At the rev-vdW-DF2//r2SCAN+rVV10 level, Zr(NMe2)4 adsorbed on Si(111), with one CH3 on each top Si atom (adsorbed without dissociation, 0.87/nm²) (remark: not checked against measurements) shows an adsorption energy (negative if bound) of -0.50 eV.

At the rev-vdW-DF2//r2SCAN+rVV10 level, hexafluoroacetylacetone (enol) adsorbed on fluorinated anatase TiO2(101), with 5.2 terminal F and 5.2 bridging F per nm² (adsorbed without dissociation, 0.86/nm²) (remark: not checked against measurements) shows an adsorption energy (negative if bound) of -0.38 eV.